First-principles data

With SevenNet-l3i5 (machine-learned potential), we obtain for rhombohedral BiSc₂S (R3̄m, rhombohedral) a lowest zone-center optical phonon frequency (negative if imaginary) of 60.87 cm^-1.

Calculations on triclinic C₂₆H₁₇F₂NO₄ (P1̄, triclinic) (at p = 4 GPa) with HSE06+D3(BJ) (remark: doubtful: the cell isn't fully relaxed) yield a lowest zone-center optical phonon frequency (negative if imaginary) of 37.48 cm^-1.

Calculations on triclinic Co₄Pt₇ (P1̄, triclinic) with EAM (force field) yield a lowest zone-center optical phonon frequency (negative if imaginary) of 67.56 cm^-1.

Calculations on hexagonal GaW₃C₂ (P6₃/mmc, hexagonal) with PET-OMAD-S (machine-learned potential) yield a lowest zone-center optical phonon frequency (negative if imaginary) of 44.33 cm^-1.

With PET-OMat-S (machine-learned potential), we obtain for tetragonal SnZr₅Si₂ (I4/mcm, tetragonal) a lowest zone-center optical phonon frequency (negative if imaginary) of 81.91 cm^-1.

With EAM (force field), we obtain for monoclinic AgAu₆Ti (C2/m, monoclinic) a lowest zone-center optical phonon frequency (negative if imaginary) of 50.23 cm^-1.

Calculations on orthorhombic AlIr₆Mg₅ (Immm, orthorhombic) with MACE-MPA-0 (machine-learned potential) yield a lowest zone-center optical phonon frequency (negative if imaginary) of 58.28 cm^-1.

With PET-MAD-S 1.6 (machine-learned potential), we obtain for Ag2CuAl3 (P3m1) a lowest zone-center optical phonon frequency (negative if imaginary) of 42.25 cm^-1.

Calculations on monoclinic Al₆Ta (C2/m, monoclinic) with r²SCAN yield a lowest zone-center optical phonon frequency (negative if imaginary) of 112.4 cm^-1.

With GGA-PBEsol, we obtain for tetragonal V₂Zr₃C₃N₂ (I4/mmm, tetragonal) a lowest zone-center optical phonon frequency (negative if imaginary) of 121.1 cm^-1.

Calculations on hexagonal Sn₂InAg₃ (P6/mmm, hexagonal) with GGA-PBEsol yield a lowest zone-center optical phonon frequency (negative if imaginary) of 42.22 cm^-1.

Calculations on cubic UNaK₂I₆ (Fm3̄m, cubic) with GGA-PBEsol yield a lowest zone-center optical phonon frequency (negative if imaginary) of -45.55 cm^-1.

With r2SCAN+D3(BJ), we obtain for monoclinic C₁₀H₄Cl₄N₂O₂ (C2/c, monoclinic) (at p = 1.5 GPa) a lowest zone-center optical phonon frequency (negative if imaginary) of 28.57 cm^-1.

With SevenNet-l3i5 (machine-learned potential), we obtain for hexagonal AlV₃N₂ (P6₃/mmc, hexagonal) a lowest zone-center optical phonon frequency (negative if imaginary) of -127.7 cm^-1.

With PBEsol+D3, we obtain for orthorhombic CuAgS (Cmcm, orthorhombic) (biaxial ε_∥ = -2%, (001) plane) (remark: doubtful: it relaxed to a cell whose proportions differ from the given one's by over 8%) a lowest zone-center optical phonon frequency (negative if imaginary) of 44.80 cm^-1.

With HSE, we obtain for Au7Li (I4/mmm) a lowest zone-center optical phonon frequency (negative if imaginary) of 48.70 cm^-1.